Simulation summary

formula & space group & system & theory & substitution energy [eV] \\
\hline
TiCr$_{2}$ & Fd-3m & Sb$_\text{Ti}$, sublattice concentration 1/8 & BLYP & 1.21 \\